Computed values

Within r²SCAN+rVV10, C13H10N4O4 (P-1) is found to have a heat of formation of -0.1 eV per atom.
Within r²SCAN+U+rVV10, Fe<sub>2</sub>TlKBr<sub>8</sub> (P-1) is found to have a heat of formation of -0.9 eV per atom.
Rh<sub>2</sub>Ba<sub>8</sub>F (C2/m) was studied in r²SCAN+rVV10, where its heat of formation equals -0.7 eV per atom.
Within DFT-r2SCAN, AlZn<sub>2</sub>Y<sub>5</sub> (I4/mcm) is found to have a heat of formation of -0.3 eV per atom.